- Zr2FeNiSb2 (I-42d): r2SCAN+rVV10 volume per atom 19 Å^3/atom
- SrCu2MnN2 (P4/nmm), (103) surface: DFT-r2SCAN surface formation energy 1.0 J/m2
- TiGe2O6 (C2/c): a fit to the RPA's screening (on r2SCAN's bands) screening parameter μ 1.34 Å⁻¹
- Zr2CN (P63/mmc): DFT-r2SCAN density 6.73 g cm⁻³, formation energy ΔEcp relative to the most competing phases 186 meV atom⁻¹, cohesive energy (E_coh) 7.29 eV atom⁻¹, DOS at the Fermi level 0.29 per eV per atom